{"compound": "tetragonal SrCuTeF", "space_group": "P4/nmm", "system": "+2.4% uniaxial strain along [100]", "method": "rev-vdW-DF2", "strain energy [meV per atom]": 2.513, "uniaxial tensile stress (negative in compression) [GPa]": 1.692}
{"compound": "KN3", "space_group": "R-3m", "system": "+2.25% shear strain between [1-100] and [11-20]", "method": "DFT-LDA", "strain energy [meV per atom]": 0.146, "τ [GPa]": 0.123}
{"compound": "rhombohedral Mg₂RuGa₃", "space_group": "R3̄m", "system": "-1% biaxial strain in the (0001) plane", "method": "SevenNet-l3i5 (machine-learned potential)", "strain energy [meV per atom]": 1.261, "mean biaxial stress (tension positive) [GPa]": -1.214}
{"compound": "orthorhombic MgAl₂O₄", "space_group": "Cmcm", "system": "+1% uniaxial strain along [001], other dimensions held", "method": "DFT (r2SCAN)", "strain energy [meV per atom]": 1.102, "uniaxial tensile stress (negative in compression) [GPa]": 4.090}
{"compound": "orthorhombic Ga₂AlN₂P", "space_group": "Imm2", "system": "+0.8% biaxial strain in the (001) plane", "method": "DFT (PBEsol)", "strain energy [meV per atom]": 0.904, "mean biaxial stress (tension positive) [GPa]": 1.512}
{"compound": "tetragonal AgInTe₂", "space_group": "I4̄2d", "system": "-2.4% biaxial strain in the (100) plane", "method": "DFT (PBEsol)", "strain energy [meV per atom]": 5.176, "mean biaxial stress (tension positive) [GPa]": -1.058}
{"compound": "SiGe3O8", "space_group": "P-4", "system": "-2.4% biaxial strain in the (001) plane", "method": "MACE-MPA-0 (machine-learned potential)", "strain energy [meV per atom]": 2.169, "mean biaxial stress (tension positive) [GPa]": -0.847}
{"compound": "monoclinic ordered In₀.₂₅Al₀.₅Ga₀.₂₅As₀.₅Sb₀.₅", "space_group": "Pm", "system": "+1.5% biaxial strain in the (010) plane, other dimensions held", "method": "DFT (PBEsol)", "strain energy [meV per atom]": 4.896, "mean biaxial stress (tension positive) [GPa]": 1.867}
{"compound": "rhombohedral ordered In₀.₂Al₀.₈P₀.₂As₀.₈", "space_group": "R3m", "system": "+0.75% uniaxial strain along [0001]", "method": "DFT (r2SCAN)", "strain energy [meV per atom]": 0.550, "uniaxial tensile stress (negative in compression) [GPa]": 1.004}
{"compound": "Cd3HgS2Te2", "space_group": "P3m1", "system": "+2% uniaxial strain along [0001], other dimensions held", "method": "Stillinger-Weber (force field)", "strain energy [meV per atom]": 3.277, "uniaxial tensile stress (negative in compression) [GPa]": 1.795}
{"compound": "cubic ordered Cd₀.₇₅Zn₀.₂₅O", "space_group": "P4̄3m", "system": "+0.5% biaxial strain in the (110) plane", "method": "WC", "strain energy [meV per atom]": 0.295, "mean biaxial stress (tension positive) [GPa]": 0.636}
{"compound": "cubic LiScPtSn", "space_group": "F4̄3m", "system": "+2% biaxial strain in the (001) plane", "method": "DFT (PBEsol)", "strain energy [meV per atom]": 6.037, "mean biaxial stress (tension positive) [GPa]": 2.920}
{"compound": "orthorhombic ordered Cd₀.₇₅Zn₀.₂₅Te", "space_group": "Amm2", "system": "-1.5% uniaxial strain along [100]", "method": "bond-order (force field)", "strain energy [meV per atom]": 1.073, "uniaxial tensile stress (negative in compression) [GPa]": -0.706}
{"compound": "rhombohedral ordered Mg₀.₄Zn₀.₆Se₀.₈Te₀.₂", "space_group": "R3m", "system": "-3.6% uniaxial strain along [1-100]", "method": "SevenNet-l3i5 (machine-learned potential)", "strain energy [meV per atom]": 5.006, "uniaxial tensile stress (negative in compression) [GPa]": -1.625}
{"compound": "SbNTe", "space_group": "P21/c", "system": "+2% biaxial strain in the (001) plane", "method": "PET-OMat-S+D3(BJ) (machine-learned potential)", "remark": "doubtful: it relaxed to a cell whose proportions differ from the given one's by over 8%", "strain energy [meV per atom]": 1.008, "mean biaxial stress (tension positive) [GPa]": 0.157}
{"compound": "B4N2PAs", "space_group": "R3m", "system": "-1.5% uniaxial strain along [0001], other dimensions held", "method": "DFT (r2SCAN)", "strain energy [meV per atom]": 3.966, "uniaxial tensile stress (negative in compression) [GPa]": -9.294}